BaSrHf2O6 (space group Fm-3m) / PBE / formation energy -3.43 eV per atom
Sn7Ge2Si7 (space group P3m1) / LDA (remark: doubtful: it includes the strain energy of another functional's geometry) / formation energy 0.15 eV per atom
Zr4C3N (space group R-3m) / PBE / formation energy -1.17 eV per atom
EuMg2Bi2 (space group P-3m1) / PBEsol / formation energy -0.59 eV per atom
Mg3Pb3S4Se2 (space group Cm) / PBEsol / formation energy -0.91 eV per atom
GaNO4 (space group P3_121) / LDA / formation energy -0.97 eV per atom
Na3Li2NiO4 (space group Pmn2_1) / PBE+U / formation energy -1.56 eV per atom
ErYAg6 (space group R-3m) / PBEsol / formation energy -0.22 eV per atom
Mn4N (space group P-43m) / PBE (remark: doubtful: it includes the strain energy of another functional's geometry) / formation energy 0.26 eV per atom; vs experimental value: Mn4N (ε, Pm-3m): formation enthalpy = -30 kcal/mol
Ge2SbInTe5 (space group P3m1) / LDA / formation energy -0.14 eV per atom
AgPd2Sn (space group F-43m) / PBE / formation energy -0.26 eV per atom
HfZrTa2O8 (space group Pm) / SCAN (remark: doubtful: it includes the strain energy of another functional's geometry) / formation energy -3.22 eV per atom